Computed values

compound	symmetry	system	functional	remark	result	observed
10 µm, 2×10¹⁵ cm⁻³ doped 3C-AlN drift region	-	-	PBE bands corrected to HSE06 with PBE electron-phonon scattering, in energy-diffusion and device equations	-	BV 3570 V	-
SnAuLi$_2$	No. 216	-	PBE	-	formation enthalpy -0.53 eV atom⁻¹	-
Ru$_5$V$_2$TiGe$_2$	No. 129	-	r²SCAN	-	volume per atom 13.5 Å³/atom	-
Pb(OH)Cl	C2/m	-	r2SCAN+rVV10	-	crystallographic density D$_x$ 6.23 g/cm^3; energy relative to the most stable decomposition products -36 meV atom⁻¹	density 6.05 g/cm³ (paralaurionite, single crystal, 288 K, specific gravity)
ScAlN2	R-3m	(10-14) surface	r²SCAN	-	surface energy per unit area 1.28 J/m^2	-
SrNb$_2$O$_{11}$P$_2$	No. 8	-	r²SCAN	-	total magnetic moment per atom 0.00 μ_B/atom	-
ZrAs$_2$O$_7$	No. 15	-	DD-r2SCANH with spin-orbit coupling	-	E$_g$^dir − E$_g$ (DD-r2SCANH) 0.06 eV	-
10^18.7 cm⁻³ Al-doped 4H-SiC from growth at 1600 °C and anion share 0.7	-	-	VASP (PBEsol)	in holes, at the solubility limit	log10 doping limit (cm⁻³) 19.55	-
InLi$_3$Rb$_2$S$_4$	No. 93	-	r²SCAN	-	total magnetic moment per atom 0.00 μ_B/atom	-
Ni$_{16}$Dy$_6$Si$_7$	No. 225	-	r²SCAN	-	crystallographic density D$_x$ 8.42 g/cm^3; energy relative to the most stable decomposition products 209 meV atom⁻¹; density of states at the Fermi level 0.56 per eV per atom	-
three-coordinated O vacancy next to the Ti dopant in HfO$_2$ (Δμ(O) = −3.7 eV)	-	-	HSE06	Fermi level 2 eV below the conduction edge	formation energy 1.95 eV	-
NpAu2Si2	I4/mmm	-	r²SCAN	-	formation enthalpy -0.52 eV atom⁻¹	-